DFT (PBEsol) predicts that the (11-20) surface of trigonal MgZnSe2 (magnesium zinc selenide) (space group P3m1) (8.2 Å thick) has a surface energy of 0.39 J/m2. MACE-MPA-0 (machine-learned potential) predicts that a (0 0 1)-oriented B1 AgCl surface (5.5 Å thick) has a surface energy of 0.14 J/m2.